Within ωB97M-V//ωB97X-D3(BJ), the gas-phase reaction (CH3C5H4)Rh(C6H8) + HCOOH → Rh(HCOO)(C6H8) + CH3C5H5 (MeCpH: 1-methylcyclopentadiene, chd: 1,3-cyclohexadiene) (remark: this method missed its lab check on transition metals' reaction enthalpies) is found to have a ΔH_rxn at 298 K of 93.4 kJ/mol, a Gibbs free energy of reaction at 100 °C and 1 bar of 86.4 kJ/mol, a Gibbs free energy of reaction at 200 °C and 1 bar of 84.6 kJ/mol, a Gibbs free energy of reaction at 300 °C and 1 bar of 82.9 kJ/mol and a Gibbs free energy of reaction at 400 °C and 1 bar of 81.2 kJ/mol.
Within binary-encounter-Bethe (BEB) theory on G0W0 levels//ωB97X-D3(BJ), gaseous B(SMe)3 (name: tris(methanethiolato)borane) (remark: not checked against measurements) is found to have a k_ion (Maxwellian electrons, k_BT = 2 eV) of 9.4e-16 m³/s, a k_ion (Maxwellian electrons, k_BT = 3 eV) of 6.7e-15 m³/s, a k_ion (Maxwellian electrons, k_BT = 5 eV) of 3.9e-14 m³/s and a k_ion (Maxwellian electrons, k_BT = 10 eV) of 1.8e-13 m³/s.
Within binary-encounter-Bethe (BEB) theory on G0W0 levels//ωB97X-D3(BJ), gaseous ZnEt2(OMe2) (name: (dimethyl ether)diethylzinc) (remark: not checked against measurements) is found to have an electron-impact TICS at 70 eV of 23.6 Å², an electron-impact TICS at 100 eV of 23.3 Å², an electron-impact TICS at 200 eV of 19.1 Å², an electron-impact TICS at 500 eV of 11.6 Å² and an electron-impact TICS at 1000 eV of 7.23 Å².
Within r2SCAN, layered hexagonal (held flat) Al0.67Sc0.33N with Mg on 4.17% of the cation sites and Hf on 4.17% of the cation sites (stress-free, one quasi-random Al28Sc16Hf2Mg2N48 cell) (remark: not checked against measurements) is found to have an E − E_wz of 56.1 meV per formula unit.
the gas-phase dissociative ionization e⁻ + Sc(OH)(OiPr)2 → Sc(OH)(OiPr) + OiPr⁺ (rearranged) + 2 e⁻ was studied in r2SCAN-D4//ωB97X-D3(BJ) (remark: not checked against measurements), where its 0 K thermochemical threshold energy equals 10.47 eV.
Within r2SCAN, Ti on Ga's site next to Zn on Ga's site in β-Ga2O3 (C2/m) (in its lowest form at each charge) (remark: the supercell may bias an open shell's anisotropy; not checked against measurements) is found to have a linear strain dependence of the formation energy under in-plane biaxial tension on (001), defect charge -1, Fermi level pinned at the valence band edge of -110 meV/% and a strain coefficient of the formation energy for uniaxial stress along [100], tension positive, charge state q = -1, E_F = VBM of -21 meV/%.
An O atom (bonded to 3 Al at 1.76 to 1.90 Å; 3.4 Å from the defect's centre; 3.4 Å into the amorphous Al2O3 from the interface) at an O vacancy (charge 0; 2.1 Å into the amorphous Al2O3 from the interface) in a stack of Al2O3 on In3GaZn2O8 (both amorphous) was studied in HSE06 (remark: one small model of the interface), where its IAO partial charge on O in the ground state equals -0.89 e.
Within r2SCAN, the carbon-lanthanum pair (C_O–La_Hf) in monoclinic HfO2 (P2_1/c) (at the O site with 3 Hf neighbors (average distance 2.08 Å), spin moment 0 μB in the +3 charge state and 1 μB in the +2 charge state) (remark: it has rearranged away from the named sites; this method missed its lab check) is found to have an E(3+/2+) - E_VBM of 2.19 eV and an E_CBM - E(3+/2+) of 2.40 eV.